DFT results

When FeMn₂CoNi₈ in No. 162 is calculated with DFT (PBEsol), the formation enthalpy is 0.01 eV/atom.
We ran MACE-MPA-0 (machine-learned potential) on La₃AuAg₃ in No. 44 and found that its formation enthalpy is -0.40 eV/atom.
We ran DFT (PBEsol) on W2GeSi3 in P21/m and found that its formation enthalpy is -0.33 eV/atom.
When MgCu₉Sn₂ in No. 166 is calculated with HSE06 hybrid DFT, the formation enthalpy is -0.01 eV/atom.